{"compound": "monolayer SnSe stacked on monolayer BiTeI", "method": "r²SCAN+rVV10 with HSE06 band edges", "remark": "unreliable, as it has next to no gap; this method failed a lab check: barrier for holes", "VBM of BiTeI relative to SnSe [eV]": -1.550}
{"compound": "monolayer PdS2 stacked on monolayer BiTeI", "method": "r²SCAN+rVV10 with HSE06 band edges", "remark": "this method failed a lab check: barrier for holes", "VBM of BiTeI relative to PdS2 [eV]": -0.134}
{"compound": "monolayer BiTeI stacked on monolayer BiTeCl", "method": "r²SCAN+rVV10 with HSE06 band edges", "remark": "this method failed a lab check: barrier for holes", "VBM of BiTeCl relative to BiTeI [eV]": -0.884}
{"compound": "monolayer GaSe stacked on monolayer BiTeBr", "method": "r²SCAN+rVV10 with HSE06 band edges", "remark": "this method failed a lab check: barrier for holes", "VBM of BiTeBr relative to GaSe [eV]": -0.548}
{"compound": "monolayer PdSe2 stacked on monolayer PtSSe", "method": "r²SCAN+rVV10 with HSE06 band edges", "remark": "this method failed a lab check: barrier for holes", "VBM of PtSSe relative to PdSe2 [eV]": -0.041}
{"compound": "monolayer GeBi2Te4 stacked on monolayer WSe2", "method": "r²SCAN+rVV10 with HSE06 band edges", "remark": "this method failed a lab check: barrier for holes", "VBM of WSe2 relative to GeBi2Te4 [eV]": 0.055}
{"compound": "monolayer MoSi2N4 stacked on monolayer PtSe2", "method": "r²SCAN+rVV10 with HSE06 band edges", "remark": "this method failed a lab check: barrier for holes", "VBM of PtSe2 relative to MoSi2N4 [eV]": 0.180}
{"compound": "monolayer BiClTe stacked on monolayer MgPSe3", "method": "r²SCAN+rVV10 with HSE06 band edges", "remark": "this method failed a lab check: barrier for holes", "VBM of MgPSe3 relative to BiClTe [eV]": -0.730}